## AlF$_6$LiNa$_2$ (R-3)
DD-r2SCANH results
calculated energy gap: 14.10 eV

## Ba2SrWO6 (R-3)
HSE06 results
calculated energy gap: 4.46 eV

## CsGaSe2-mC16 (C2/c), start: r²SCAN
GW (G0W0 from r2SCAN) results
calculated energy gap: 4.35 eV

## calcite-type vanadium borate
HSE06 results
calculated energy gap: 2.81 eV

## CaO$_3$Pd (R-3)
HSE06 results
calculated energy gap: 3.06 eV

## CsCl-type GdMg
PBE results
calculated energy gap: 0.00 eV

## CuMn$_2$Ni$_2$Th (P6/mmm)
PBE results
calculated energy gap: 0.00 eV

## PSF$_3$ (thiophosphoryl fluoride) (Pnma)
r2SCAN+D4 results
calculated energy gap: 5.26 eV

## I$_6$PoRb$_2$ (I4/m)
DD-RSH-CAM with spin-orbit coupling results
calculated energy gap: 2.17 eV

## CuSbF$_6$ (copper(I) hexafluoroantimonate) (R-3)
r2SCAN results
calculated energy gap: 0.00 eV

## BaTiO$_3$ (barium titanate) (P6$_3$mc)
r2SCAN results
calculated energy gap: 2.55 eV
measured: BaTiO3 (perovskite, P4mm): band gap = 3.3 eV (approximate)

## Cs2LaLuO4 (P-3m1)
HSE06 results
calculated energy gap: 4.23 eV

## AlK$_2$N$_2$Na (Ibam)
HSE06 results
calculated energy gap: 2.21 eV

## Mn$_4$S$_3$Se (P-43m)
HSE06 results
calculated energy gap: 3.11 eV

## Ca$_2$I$_6$InRb (P2$_1$/m)
r2SCAN+rVV10 results
calculated energy gap: 3.45 eV

## Lu$_2$O$_5$Sr$_2$ (Cmcm)
HSE06 results
calculated energy gap: 4.89 eV

## CsF$_5$Hf (Amm2)
PBE0 results
calculated energy gap: 9.47 eV

## NaP (sodium monophosphide) (P2$_1$2$_1$2$_1$)
HSE06 results
calculated energy gap: 1.57 eV

## NaOH (sodium hydroxide) (I4$_1$md)
HSE06 results
calculated energy gap: 5.23 eV

## B$_5$PS$_2$Se$_2$ (P3m1)
HSE06 results
calculated energy gap: 1.92 eV

## Tl$_2$S (thallium(I) sulfide) (P31m)
r2SCAN+rVV10 results
calculated energy gap: 1.17 eV
measured: Tl2S (R-3): band gap = 1.2 eV

## Sr3Pt17Au5 (R-3m)
r2SCAN results
calculated energy gap: 0.00 eV

## CrCsFO3 (No. 9)
DD-r2SCANH with spin-orbit coupling results
calculated energy gap: 6.81 eV

## CdILaS$_2$ (R-3m)
r2SCAN+rVV10 results
calculated energy gap: 0.73 eV

## F$_4$LiMn (P2$_1$/c)
HSE06 results
calculated energy gap: 4.35 eV

## low carnegieite (AlNaO$_4$Si)
DD-r2SCANH results
calculated energy gap: 9.28 eV

## Ag$_4$SiO$_4$ (silver orthosilicate) (P4$_2$/n)
HSE06 results
calculated energy gap: 1.85 eV

## PtRuSb$_2$Zr$_2$ (I-42d)
r2SCAN results
calculated energy gap: 1.43 eV

## K$_2$Se$_3$Zr (C2/c)
PBE results
calculated energy gap: 1.39 eV

## CaO$_6$Ru$_2$ (Imm2)
r2SCAN+rVV10 results
calculated energy gap: 0.09 eV

## Al$_2$N$_4$Sc$_3$ (P3m1)
r2SCAN results
calculated energy gap: 0.00 eV

## CdKNaTe$_2$ (P3m1)
r2SCAN results
calculated energy gap: 1.04 eV